Cu3VS4(100)/WO3(001) heterojunction by r²SCAN+rVV10 with HSE06 band edges -> valence band offset (Cu3VS4 relative to WO3) 1.37 eV, conduction band offset (Cu3VS4 relative to WO3) 1.71 eV
Ge4As2Te7(0001)/Bi2Te2Se(0001) heterojunction by r²SCAN+rVV10 with HSE06 band edges -> valence band offset (Ge4As2Te7 relative to Bi2Te2Se) 0.801 eV
Cu3W electrode on ZrO2 by r²SCAN with HSE06 band edges (remark: a learned potential made the glass; doubtful) -> p-type barrier height 3.87 eV
P63/mmc Zr(10-10) on P63/m Nb3Se4(10-10) by r²SCAN+rVV10 -> work of separation (WoS) 2.36 J/m^2, shortest interatomic distance across the interface 2.63 angstrom, work function difference (Zr minus Nb3Se4) -1.11 eV
ZrB2(10-11)/TaRuSb(110) stack by r²SCAN+rVV10 with HSE06 band edges (remark: this method failed a lab check: a barrier's change between two metals on one substrate) -> n-type barrier height 0.749 eV, p-type barrier height 0.498 eV
Fe3Hf electrode on HfO2 by r2SCAN (remark: a learned potential made the glass; this method failed a lab check: effective work function on HfO₂) -> effective gate work function φ_m,eff 3.69 eV
HfSi(110)/cubic TaN(100) by r²SCAN+rVV10 -> work of separation (WoS) 2.29 J/m^2, shortest interatomic distance across the interface 2.11 angstrom, work function difference (HfSi minus TaN) 0.800 eV
Zr5Si3(10-11)/SnS(100) stack by r²SCAN+rVV10 with HSE06 band edges (remark: this method failed a lab check: a barrier's change between two metals on one substrate) -> n-type barrier height 0.364 eV, p-type barrier height 0.865 eV
MgAl2O4(111)/NiPS3(001) heterojunction by r²SCAN+rVV10 with HSE06 band edges -> valence band offset (MgAl2O4 relative to NiPS3) 0.453 eV, conduction band offset (MgAl2O4 relative to NiPS3) 4.73 eV
Fm-3m NbN(100) on F-43m AlSb(100) by r²SCAN+rVV10 (remark: this method failed a lab check: work of separation) -> work of separation (WoS) 1.31 J/m^2
CsF(100)/SnO2(100) by r²SCAN+rVV10 -> work of separation (WoS) 0.186 J/m^2, shortest interatomic distance across the interface 3.18 angstrom, interface dipole Δ -0.309 eV
YSb(100)/cubic ZrO2(111) by r²SCAN+rVV10 (remark: this method failed a lab check: work of separation) -> work of separation (WoS) 0.899 J/m^2
In2Se3-oct/ZrSe2 bilayer by r²SCAN+rVV10 with HSE06 band edges (remark: this method failed a lab check: barrier for holes) -> valence band offset (ZrSe2 relative to In2Se3-oct) 0.870 eV
K(110)/RbO(011) by r²SCAN+rVV10 -> shortest interatomic distance across the interface 2.62 angstrom, interface dipole Δ 1.39 eV
BaF2(111) (fluorite type) covered by Mg(0001) by r²SCAN+rVV10 with HSE06 band edges -> n-type barrier height 2.14 eV
rhombohedral CuAlO2(01-12)/InGaSb2(100) [zincblende (110)] by r²SCAN+rVV10 -> work of separation (WoS) 0.401 J/m^2, shortest interatomic distance across the interface 2.39 angstrom, interface dipole Δ -0.113 eV